| Compound | Symmetry | Theory | Result |
|---|---|---|---|
| orthorhombic InGa4Sb5 | Imm2 | the study of doping limits (r2SCAN, against HSE06's band edges) | n-type doping limit below the CBM -0.45 eV; E_pin(p-type) − E_VBM -0.84 eV |
| β′-diarsenic tritelluride | - | the study of doping limits (r2SCAN+rVV10, against HSE06's band edges) | n-type doping limit below the CBM 0.28 eV; E_pin(p-type) − E_VBM -0.08 eV |
| tetragonal TbBi2O4Cl | P4/mmm | the study of doping limits (r2SCAN, against HSE06's band edges) | n-type doping limit below the CBM -0.73 eV; E_pin(p-type) − E_VBM 0.95 eV |
| rhombohedral CaCN2 (calcium carbodiimide) | R-3m | the study of doping limits (r2SCAN, against HSE06's band edges) | n-type doping limit below the CBM 0.00 eV; E_pin(p-type) − E_VBM 0.97 eV |
| LiZn6Al17Te32 | P1 | the study of doping limits (r2SCAN, against HSE06's band edges) | n-type doping limit below the CBM 1.04 eV; E_pin(p-type) − E_VBM 0.71 eV; lesser of the p-type doping limit above EV and the n-type doping limit below EC 0.71 eV |
| cubic Al4SbAs3 | P-43m | the study of doping limits (r2SCAN+rVV10, against HSE06's band edges) | n-type doping limit below the CBM -0.89 eV; E_pin(p-type) − E_VBM -0.35 eV |
| monoclinic AgAuInGaO4 | P2/m | the study of doping limits (r2SCAN, against HSE06's band edges) | n-type doping limit below the CBM 0.17 eV |
| MgZn5O6 | Pmn21 | the study of doping limits (r2SCAN, against HSE06's band edges) | n-type doping limit below the CBM -1.42 eV; E_pin(p-type) − E_VBM 0.31 eV |